According to r2SCAN, CdSO4 (Cmcm, orthorhombic) has a crystal density of 4.385 g/cm^3, an average nearest-neighbour interatomic distance of 1.604 Å, a lattice parameter a of 5.347 Å, a length of lattice vector b of 8.217 Å, a unit-cell edge length c of 7.188 Å and a mean distance d_avg of the 6 nearest atoms from the Cd site of 2.305 Å. In experiments on CdSO4 (orthorhombic, Pmn21), the density is 4.69 g/cm³ (298 K).
According to r2SCAN, MgSn5 (P-6m2, hexagonal) has a crystal density of 6.540 g/cm^3, an average nearest-neighbour interatomic distance of 3.233 Å, a lattice parameter a of 3.331 Å, a unit-cell edge length c of 16.32 Å and a mean distance d_avg of the 12 nearest atoms from the Sn site of 3.352 Å.
At the r2SCAN level, NbPt2Ni (I-4m2, tetragonal) shows a crystal density of 15.44 g/cm^3, an average nearest-neighbour interatomic distance of 2.713 Å, a lattice parameter a of 3.836 Å, a unit-cell edge length c of 7.919 Å and a mean distance d_avg of the 12 nearest atoms from the Nb site of 2.742 Å.
According to r2SCAN, AgCuGa2 (Pmm2, orthorhombic) has a crystal density of 8.417 g/cm^3, an average nearest-neighbour interatomic distance of 2.680 Å, a lattice parameter a of 2.771 Å, a length of lattice vector b of 4.747 Å, a unit-cell edge length c of 4.663 Å and a mean distance d_avg of the 12 nearest atoms from the Ga site of 2.793 Å.